Calculated properties

compound, system, theory, remark, Co 2p3/2 chemical shift referenced to the substrate's own Co 2p3/2 line [eV], "Co 2p3/2 XPS shift due to initial-state effects, measured from the substrate's own peak [eV]", Co 2p3/2 core-level shift from the substrate line (final-state part only) [eV]
clean Co(0001), "surface Co atom (bonded to 9 Co, and to C and W of the adsorbate; level with the adsorbate-free surface's top heavy atom) beside the adsorbed product of the step W(CO)5* → W(CO)4* + CO* (earlier: W(CO)6 dissociates at its bond to CO), adsorbed at an areal density of 1.19/nm²", r2SCAN ΔSCF on r2SCAN+rVV10 geometries, "its lab check passed, but had no case like this; the product may have lower forms; about the mean of a spin-split line", 0.00, -0.11, 0.11